Computed values

DFT (PBE) gives monoclinic Ni3Sn2Sb2 in C2/m, #12 a shortest Sb–neighbor distance in the first coordination shell of 2.540 Å and a distance from antimony to the furthest atom in its first coordination sphere of 2.744 Å.